Within GGA-PBEsol, LaOH [F-43m] is found to have a static permittivity of 17.3.